Q: What does HSE06 on r2SCAN+rVV10 geometries give for a free-standing Hf0.5Zr0.5O2 slab (parent phase: tetragonal P42/nmc, orientation: (001), cation layers: 4) (Miller indices referred to a 3.6 × 3.6 × 5.2 Å cell, alternating Hf and Zr planes, 2 O each replaced by 2 F per surface per 26 Å² cell) (remark: not checked against measurements; the film left that phase as it relaxed, and what it became depends on the search; the k-mesh can miss a band edge)?
A: The ionisation potential averaged over the two faces is 9.43 eV, the χ (mean of both faces) is 3.38 eV and the calculated band gap Eg (counting any surface states) is 6.05 eV.

Task: estimate the HSE06 on r2SCAN+rVV10 geometries result for a free-standing ZrO2 slab (parent phase: tetragonal P42/nmc, orientation: (001), cation layers: 6) (each surface loses 2 O per 26 Å² cell and gains 2 F per O lost, hkl referred to a 3.6 × 3.6 × 5.2 Å cell) (remark: not checked against measurements; it may have no barrier to the lower form; only metastable; the k-mesh can miss a band edge).
Answer: surface ionization potential on the side where the vacuum level lies higher 9.20 eV, ionisation energy I measured to the lower of the slab's two vacuum levels 9.17 eV, depth of the conduction band minimum below the higher of the two surface vacuum levels 3.58 eV, electron affinity χ at the face with the lower vacuum level 3.55 eV and calculated band gap Eg (counting any surface states) 5.62 eV